HSE06 run on lead platinum sulfide (PbPtS) (P213) finished: theoretical VBM–CBM gap = 0.42 eV
r2SCAN+rVV10 run on barium hafnium arsenide (Ba4HfAs4) (P-43n) finished: compression modulus = 41 GPa
r²SCAN run on copper gold telluride (CuAuTe) (Pnma) finished: G = 16 GPa, Young's modulus E = 44 GPa
r²SCAN run on VSe (P63/mmc), (10-12) surface finished: ionization potential (IP) = 4.29 eV
r2SCAN, from the Fermi surface run on intermetallic AuZn2 (Pnma) finished: ⟨ħω_p⟩ = 7.69 eV
AMSET without the carriers' screening of phonons (r2SCAN's bands fitted to HSE06's, with spin-orbit coupling) run on RuP4 (P21/c), temperature: 600, bands: hse06, carriers: holes, doping: 19 finished: AMSET-calculated hole mobility μh at 600 K = 114 cm²/(V s), hole mobility μh at 600 K along the second-highest-mobility axis (AMSET) = 96 cm²/(V s), polar optical phonon (POP) fraction of intrinsic hole scattering at 600 K = 95 %, intrinsic hole–polar-phonon scattering rate at 600 K = 26.5 per ps, AMSET-calculated mobility at 600 K for a hole concentration of 10¹⁹ cm⁻³ = 76 cm²/(V s), AMSET electrical conductivity at 600 K for a hole concentration of 10¹⁹ cm⁻³ = 122 S/cm
r2SCAN+rVV10 run on ordered WSe1.5S0.5 (P3m1) finished: magnetic moment = 0.00 μ_B/atom
r²SCAN run on barium iron nitride (BaFe2N2) (Cmmm) finished: maximum on-site magnetic moment = 2.29 μB, magnetic polarization J = 0.00 T, ferromagnetic stabilization energy relative to the lowest competing magnetic order = -211 meV per magnetic atom